DFT results

## fluorinated anatase TiO<sub>2</sub>(001) carrying 4.7 atop F per square nanometre, etch step *TiF + *O + HF(g) + HF(g) → *TiF-F + *O-H + HF(g) (HF splitting its H-F bond over TiF and O, with a second HF as the proton's relay), simulation cell with a 1.28 nm² cross-section parallel to the surface
r2SCAN+rVV10 results
length of the new Ti-F bond in the product: 1.77 Å
length of the new O-H bond in the product: 0.97 Å